{"compound": "Zr3SnCN", "space_group": "P-3m1", "method": "r2SCAN meta-GGA", "imaginary part of the interband dielectric function at 3 eV": 12, "imaginary part of the interband dielectric function at 5 eV": 9.5}
{"compound": "C₂₈H₂₀N₄O₁₀", "space_group": "P1̄", "method": "r2SCAN+rVV10", "N 2p orbital occupancy per atom": 2.9, "centre of gravity of the occupied N 2p states with respect to the top of the valence band [eV]": -6.46}
{"compound": "PuPdPt₂", "space_group": "P4/mmm", "method": "r2SCAN meta-GGA", "bare conduction-electron plasma energy E_p [eV]": 2.10, "opaque-surface solar absorptance α_sol [%]": 49, "daylight transmission at 10 nm thickness [%]": 14, "mean interband ε″ (800–2500 nm)": 22}
{"compound": "Np₃PuO₈", "space_group": "Pm3̄m", "method": "r2SCAN meta-GGA", "nearest-neighbour bond length d(Np–O) [Å]": 2.35, "nearest-neighbour bond length d(Pu–O) [Å]": 2.35}
{"compound": "Ca₃Mg₃Ga₈", "space_group": "Immm", "method": "r2SCAN meta-GGA", "imaginary part of the interband dielectric function at 0.5 eV": 51, "imaginary part of the interband dielectric function at 0.75 eV": 26, "imaginary part of the interband dielectric function at 1 eV": 20, "imaginary part of the interband dielectric function at 1.25 eV": 21, "imaginary part of the interband dielectric function at 1.5 eV": 39, "imaginary part of the interband dielectric function at 2 eV": 29}
{"compound": "CsBiGeTe₃", "space_group": "P2₁/m", "method": "r2SCAN shifted to the HSE06 gap+SOC", "refractive index in the long-wavelength limit": 3.56, "electronic contribution to the dielectric constant": 12.7, "n at 589 nm": 3.82, "optical anisotropy Δn in the long-wavelength limit": 0.977, "birefringence value (Δn) at λ = 589 nm": 0.572, "direct absorption edge (α = 1 μm⁻¹) [eV]": 1.10}
{"compound": "Fe₂Co", "space_group": "Cmmm", "method": "r2SCAN meta-GGA", "lightness (L*)": 79, "a* value": 0.00, "yellowness (b*)": 2, "CIELAB chroma": 2}
{"compound": "Mn₂Sb₃", "space_group": "R3̄c", "method": "r2SCAN meta-GGA", "electronic density of states at the Fermi level N(E_F) [per eV per atom]": 0.42}
{"compound": "Pr₄MgCo", "space_group": "F4̄3m", "method": "r2SCAN meta-GGA", "E_form [eV atom⁻¹]": 0.0}
{"compound": "Rb₂HgF₆", "space_group": "Fm3̄m", "method": "r2SCAN meta-GGA", "nearest-neighbour bond length d(Hg–F) [Å]": 2.07, "nearest-neighbour bond length d(Rb–F) [Å]": 3.08}
{"compound": "Cs₂SnTe₄", "space_group": "Pnma", "method": "r2SCAN+rVV10 shifted to the HSE06 gap", "a-axis refractive index at 589 nm": 4.35, "refractive index n along [010] at λ = 589 nm": 3.25, "refractive index along the c axis at 589 nm": 3.66}
{"compound": "C₁₃H₁₉N₃S₂", "space_group": "P1̄", "method": "r2SCAN+rVV10", "C 2p orbital occupancy per atom": 2.8, "centre of gravity of the occupied C 2p states with respect to the top of the valence band [eV]": -5.65, "H 1s orbital occupancy per atom": 0.6, "centre of gravity of the occupied H 1s states with respect to the top of the valence band [eV]": -5.99, "N 2p orbital occupancy per atom": 3.2, "centre of gravity of the occupied N 2p states with respect to the top of the valence band [eV]": -5.60}
{"compound": "Y₂IrSn", "space_group": "P2₁/m", "method": "r2SCAN meta-GGA", "electronic density of states at the Fermi level N(E_F) [per eV per atom]": 0.40}
{"compound": "Zr(NH3)F4", "space_group": "P-1", "method": "r2SCAN+rVV10", "compression modulus [GPa]": 41}
{"compound": "Cu₂NiGeO₄", "space_group": "P2/m", "method": "HSE06 hybrid DFT", "largest unsigned sphere-projected magnetic moment among nickel sites [μB]": 1.69}
{"compound": "RbLaCuO₃", "space_group": "C2/m", "method": "r2SCAN meta-GGA", "nearest-neighbour bond length d(Cu–O) [Å]": 1.92, "nearest-neighbour bond length d(La–O) [Å]": 2.44, "nearest-neighbour bond length d(Rb–O) [Å]": 2.86}
{"compound": "CsCuCrF₆", "space_group": "Imma", "method": "r2SCAN+U", "atomic volume [Å³/atom]": 15}
{"compound": "C₇H₁₂O₁₀PbS", "space_group": "P1̄", "method": "r2SCAN+rVV10", "band-gap shift per unit pressure [meV/GPa]": -37.7, "calculated band gap volume deformation potential [eV]": 1.14, "calculated volume deformation potential of the minimum direct band gap [eV]": 0.15, "bulk modulus B [GPa]": 30.2}
{"compound": "C₁₈H₁₈CuN₈O₁₆", "space_group": "P1̄", "method": "r2SCAN+rVV10 shifted to the HSE06 gap", "n(589 nm) at 42° from the a axis": 1.61, "index of refraction at 11° to the b-axis for a wavelength of 589 nm": 1.96, "refractive index n for 589 nm light polarised at 48° to the c axis": 2.22}
{"compound": "HfZr12In3", "space_group": "P4/mmm", "method": "r2SCAN meta-GGA", "optical absorption per unit volume of a small spherical particle in water between 400 and 700 nm [μm²/μm³]": 15, "optical absorption per unit volume of a small spherical particle in water between 700 and 1350 nm [μm²/μm³]": 4.3}
{"compound": "Sm2PdGa12", "space_group": "P4/nbm", "method": "r2SCAN meta-GGA", "remark": "metallic, and in good metals electrons carry most of the heat", "bulk/shear modulus ratio": 1.81, "longitudinal acoustic velocity [km s⁻¹]": 4.40, "v_t [km s⁻¹]": 2.48, "average speed of sound [km s⁻¹]": 2.76, "θ_D [K]": 309, "κ_L,min [W/(m·K)]": 0.74}
{"compound": "Cd2SiTe4", "space_group": "I-42m", "method": "r2SCAN+rVV10", "average electron effective mass [m0]": 0.86}
{"compound": "Gd₂CoSn₄", "space_group": "Amm2", "method": "r2SCAN meta-GGA", "bare plasma frequency ω_pl [eV]": 2.43, "√⟨v_F²⟩ [×10⁵ m/s]": 3.59, "product of resistivity and mean free path [×10⁻¹⁶ Ω m²]": 31.4, "smallest intraband plasma frequency [eV]": 1.77, "maximum plasma frequency [eV]": 3.33, "resistivity × MFP along the best axis [×10⁻¹⁶ Ω m²]": 17.0}
{"compound": "CaYPtGa", "space_group": "Amm2", "method": "r2SCAN meta-GGA", "(ρλ)_max (worst transport axis) [×10⁻¹⁶ Ω m²]": 23.9}
{"compound": "Zr₄Mo₃", "space_group": "P6/mmm", "method": "r2SCAN meta-GGA", "bare plasma frequency ω_pl [eV]": 4.17, "√⟨v_F²⟩ [×10⁵ m/s]": 3.69, "product of resistivity and mean free path [×10⁻¹⁶ Ω m²]": 11.4, "smallest intraband plasma frequency [eV]": 3.64, "maximum plasma frequency [eV]": 4.41, "resistivity × MFP along the best axis [×10⁻¹⁶ Ω m²]": 10.9}
{"compound": "MgAgAs-type HfNiSn", "method": "r2SCAN meta-GGA", "average electron effective mass [m0]": 0.56}
{"compound": "La₂NiSnO₆", "space_group": "R3̄", "method": "r2SCAN+U", "spacing between the uppermost valence band and the next one of like spin [eV]": 0.23}
{"compound": "InSn₂Se₃", "space_group": "Immm", "method": "r2SCAN+rVV10", "bare plasma frequency ω_pl [eV]": 3.36, "√⟨v_F²⟩ [×10⁵ m/s]": 6.95, "product of resistivity and mean free path [×10⁻¹⁶ Ω m²]": 31.6, "smallest intraband plasma frequency [eV]": 3.08, "maximum plasma frequency [eV]": 3.67, "resistivity × MFP along the best axis [×10⁻¹⁶ Ω m²]": 25.5}
{"compound": "NaLi₂CoH₆", "space_group": "P3̄m1", "method": "r2SCAN meta-GGA", "E_form [eV atom⁻¹]": -0.3}
{"compound": "Mn₄AuGeN₂", "space_group": "P6̄m2", "method": "r2SCAN meta-GGA", "(ρλ)_max (worst transport axis) [×10⁻¹⁶ Ω m²]": 63.5}
{"compound": "SrCaMg₂F₈", "space_group": "I4̄", "method": "r2SCAN meta-GGA", "unsigned quadrupole coupling constant (QCC) of Ca [MHz]": 0.378, "maximum calcium nuclear quadrupole resonance (NQR) frequency [MHz]": 0.081}
{"compound": "Zr₇In₃N₂", "space_group": "Cmmm", "method": "r2SCAN meta-GGA", "Zr 4d projected DOS at the Fermi level (states/eV per Zr atom)": 0.76, "In 5s projected DOS at the Fermi level (states/eV per In atom)": 0.009, "In 5p projected DOS at the Fermi level (states/eV per In atom)": 0.14, "N 2p projected DOS at the Fermi level (states/eV per N atom)": 0.070}